Within r2SCAN+rVV10, CaPbTeO6 (space group P42nm, tetragonal) is found to have a magnetic moment of 0.00 μB per atom.